First-principles data

Compound  Symmetry  System  Theory  Surface energy σ [J/m2]
PtAsP (110) surface  P2<sub>1</sub>3  outermost layer As, subsurface Pt<sub>2</sub>AsP  r2SCAN meta-GGA  1.68
calcium borohydride diammoniate (001) surface  Pbcn  outermost layer H, subsurface H and N  r2SCAN+rVV10  0.17
In<sub>4</sub>CdAs<sub>4</sub>S (11-20) surface  R3m  outermost layer In4CdAs4S, subsurface In4CdAs4S  r2SCAN+rVV10  0.66
chromium tetrafluoride (110) surface  C2/c  outermost layer F, subsurface F, F, F, F and F  r2SCAN+U+rVV10  0.13
NiW<sub>2</sub>B<sub>2</sub> (011) surface  Immm  outermost layer a half-occupied layer of Ni, subsurface WB  r2SCAN meta-GGA  3.64
TiMgN<sub>2</sub> (10-14) surface  R-3m  outermost layer TiMgN2, subsurface TiMgN2  r2SCAN meta-GGA  1.20
AgCaF<sub>3</sub> (001) surface  Pnma  outermost layer 2 F, subsurface F  r2SCAN meta-GGA  0.56
GaZr<sub>3</sub>C (011) surface  Cmcm  outermost layer Zr, subsurface Zr and Zr  r2SCAN meta-GGA  1.85